Calculated properties

Task: estimate the PW91 result for rock-salt scandium monobismuthide.
Answer: DOS near E_F (about ±0.2 eV) 0.197 states/eV per atom and average v_F 6.001 10⁵ m/s

Q: What does LDA give for cubic AlCu (Pm-3m)?
A: The DOS near E_F (about ±0.2 eV) is 0.344 states/eV per atom.

Q: What does r2SCAN give for orthorhombic NbWMoSi6 (Imm2)?
A: The DOS near E_F (about ±0.2 eV) is 0.235 states/eV per atom.

Q: What does revPBE give for trigonal ZrWHfC3 (P3m1)?
A: The DOS near E_F (about ±0.2 eV) is 0.250 states/eV per atom.

Q: What does LAK give for cubic Lu6AuIn (Pm-3)?
A: The DOS near E_F (about ±0.2 eV) is 0.827 states/eV per atom.

Task: estimate the r2SCAN result for tetragonal HgZnSb (P4/nmm) (constrained to the NaZnSb lattice).
Answer: DOS near E_F (about ±0.2 eV) 0.390 states/eV per atom

Q: What does r2SCAN give for cubic trizinc diantimonide (Pn-3m) (remark: doubtful)?
A: The DOS near E_F (about ±0.2 eV) is 0.189 states/eV per atom.

Q: What does LDA give for trigonal NbMoSe2Te2 (P3m1)?
A: The DOS near E_F (about ±0.2 eV) is 0.581 states/eV per atom.

Task: estimate the LDA result for tetragonal RhCuAl4 (P4/mmm) (at a pressure of 12 GPa).
Answer: DOS near E_F (about ±0.2 eV) 0.423 states/eV per atom

Q: What does r2SCAN give for trigonal InAlNAs (P3m1) (constrained to the InGaNAs lattice)?
A: The DOS near E_F (about ±0.2 eV) is 0.091 states/eV per atom.

Task: estimate the PBE+SOC result for cubic ZrCu (Pm-3m) (+0.75% (001) biaxial strain).
Answer: DOS near E_F (about ±0.2 eV) 1.396 states/eV per atom and average v_F 2.939 10⁵ m/s

Task: estimate the optB88-vdW result for TaMoSe4 (Cm) (-2% biaxial strain in the (100) plane).
Answer: DOS near E_F (about ±0.2 eV) 0.571 states/eV per atom